Q: What does HISS give for an As-site vacancy near the interface of Al2O3 atop As-terminated In0.5Ga0.5As(001) (3.8 Å from interface 1 toward the In0.5Ga0.5As bulk, top As-terminated (001) In0.5Ga0.5As/Al2O3 boundary, bonds to 2 Ga + 2 In) (remark: one site in one model; one charge is only metastable; includes a wider rearrangement of the stack; not converged with the cell's size; the same calculation in HSE06 missed its lab check)?
A: The -1/-2 trap level above the In0.5Ga0.5As valence band edge is 0.98 eV.